Calculated properties

* CHCHCCHCHO on Ru(0001): RPBE//rev-vdW-DF2 (remark: the same calculation in rev-vdW-DF2 missed its lab check) formation energy (against CH4(g), H2O(g) and H2(g)) 6.47 eV
* CHCHCCH on Mo(110): optB88-vdW//rev-vdW-DF2 (remark: the same calculation in rev-vdW-DF2 missed its lab check) formation energy (against CH4(g) and H2(g)) 2.51 eV
* Rh(cyclo[C(CH2)CHCHCHCH])* on Rh(211): r2SCAN+rVV10//rev-vdW-DF2 (remark: the same calculation in rev-vdW-DF2 missed its lab check; the slab's lower magnetic state isn't used) formation energy (against Rh(s), CH4(g) and H2(g)) 4.87 eV
* low-density amorphous InGaZnO4 (5.53 g/cm³) with one O atom replaced by N, Fermi level at E_c, reference states 1/2 N2 and 1/2 O2, first shell of the O site before defect formation: Ga 1.86 Å, Zn 1.94 Å, In 2.32 Å, In 2.40 Å: HISS (remark: a learned potential made the glass; not checked against measurements, and a related check on crystals missed; a single hole may be bound too weakly; one site in one model) formation energy (charge 0) 5.05 eV